DFT results

When Pd7Se4(221) (P21212) is calculated with DFT (r2SCAN), the surface formation energy is 0.87 J/m². When hexagonal dinickel silicide(10-13) (spin polarization neglected) is calculated with DFT (PBEsol), the surface formation energy is 2.14 J/m². We ran r2SCAN+rVV10 on Sc3Te2Se2(001) (C2/m) and found that its surface formation energy is 0.49 J/m². We ran DFT (r2SCAN) on Zr3GaC(010) (Cmcm) and found that its surface formation energy is 1.90 J/m². We ran DFT (r2SCAN) on K2Zn6O7(100) (P42/mnm) and found that its surface formation energy is 0.77 J/m². When Pm3Er(30-31) (P63/mmc) is calculated with DFT (r2SCAN), the surface formation energy is 0.94 J/m². We ran DFT (PBEsol) on Sc8C2N3(310) (C2/m) and found that its surface formation energy is 1.48 J/m². We ran r2SCAN+rVV10 on ordered Mg0.2Cd0.8O(110) (I-4) and found that its surface formation energy is 1.40 J/m². We ran r2SCAN+rVV10 on Hg2Zn2TeS3(210) (C2) and found that its surface formation energy is 0.44 J/m². When Sc5AsTe5(20-1) (C2/m) is calculated with r2SCAN+rVV10, the surface formation energy is 0.62 J/m². When hexagonal antiperovskite Ba3BiN(21-30) is calculated with r2SCAN+rVV10 (remark: perhaps lowered by a distortion), the surface formation energy is 0.67 J/m². When Au2TeS2(110) (C2/m) is calculated with r2SCAN+rVV10 (remark: perhaps lowered by a distortion), the surface formation energy is 0.24 J/m².